Q: What does r2SCAN+rVV10 give for a shorted capacitor of tetragonal (P4mm) BaTiO3 (001) between RuO2-ended SrRuO3(001) electrodes (17 cation planes thick, ending in BaO, cubic perovskite SrRuO3 strained to fit the film, abrupt single-domain model, planes counted from the interface that the polarization points away from) (remark: not checked against measurements)?
A: The mean cation Bader charge q_Bader in cation plane 7 is 1.56 e, the mean cation Bader charge q_Bader in cation plane 8 is 2.30 e, the mean cation Bader charge q_Bader in cation plane 9 is 1.56 e, the mean cation Bader charge q_Bader in cation plane 10 is 2.30 e, the mean cation Bader charge q_Bader in cation plane 11 is 1.56 e and the mean cation Bader charge q_Bader in cation plane 12 is 2.30 e.

Task: estimate the r2SCAN+rVV10 result for a short-circuited Mo(110)/Hf0.5Zr0.5O2(001)/Mo(110) capacitor with a polar Pca2_1 film (8 cation planes thick, ordered alloy, bcc Mo strained to fit the film, abrupt single-domain model, polarization counted from cubic fluorite, polarized from bottom to top, with one O moved from the film's outermost layer into the electrode at the top interface, one per 79 Å², neutral cell, planes counted from the interface that the polarization points away from) (remark: not checked against measurements).
Answer: mean cation Bader charge q_Bader in cation plane 7 2.66 e and mean cation Bader charge q_Bader in cation plane 8 2.21 e

Q: What does r2SCAN+rVV10 give for an MFM capacitor at V = 0 (film: Pca21 Hf0.5Zr0.5O2 (001), both electrodes: TiN (111) with Ti termination) (8 cation planes thick, ordered alloy, rock-salt TiN strained to fit the film, abrupt single-domain model, polarization counted from cubic fluorite, polarized from bottom to top, with one O vacancy between cation planes 6 and 7 from the bottom, on a site that is threefold in the bulk, one per 79 Å², neutral cell, planes counted from the interface that the polarization points away from) (remark: not checked against measurements; the film became distorted at an interface)?
A: The mean cation Bader charge q_Bader in cation plane 7 is 2.40 e and the mean cation Bader charge q_Bader in cation plane 8 is 1.97 e.

Q: What does r2SCAN+rVV10 give for a short-circuited W(110)/Hf0.5Zr0.5O2(001)/W(110) capacitor with a polar Pca2_1 film (8 cation planes thick, ordered alloy, bcc W strained to fit the film, abrupt single-domain model, polarization counted from cubic fluorite, with W in place of all the outermost cations and 1 O added for each outermost cation at its top interface, polarized toward the top interface, planes counted from the interface that the polarization points away from) (remark: not checked against measurements)?
A: The mean cation Bader charge q_Bader in cation plane 7 is 2.65 e and the mean cation Bader charge q_Bader in cation plane 8 is 2.18 e.